DFT results

Formula & Space group & Method & Magnetic moment per atom [μ_B/atom] \\
\hline
W3MoCu2Co10 & P4/mmm & DFT (r2SCAN) & 0.3 \\
Ta2ReS4Se2 & P3m1 & r2SCAN+rVV10 & 0.0 \\